Calculated properties

| formula | symmetry | case | method | result | measured |
|---|---|---|---|---|---|
| Al3Pd3Sc2 | P-4m2, tetragonal | (001) biaxial strain, ε∥ = +2.25%, ε⊥ = 0 | MACE-MPA-0 (machine-learned potential) | energy relative to the unstrained cell 12.17 meV/atom; mean in-plane stress, positive in tension 4.942 GPa | - |
| Al2Se3 | P-3m1, trigonal | - | GW (G0W0@PBE) | calculated band gap 1.07 eV | Al2Se3 (defect wurtzite, P63mc): band gap 3.1 eV (300 K) |
| AlB3N4 | R3m, rhombohedral | under 1.5 GPa pressure | PBE | volume 7.1 Å³ per atom | - |
| YScInN3 | P3m1 | - | RPBE | calculated smallest direct gap 2.091 eV | - |